| crystal | symmetry | method | enthalpy of formation [eV/atom] |
|---|---|---|---|
| SnGe$_{3}$O$_{8}$ | Cmmm, #65 | DFT (r2SCAN) | -1.79 |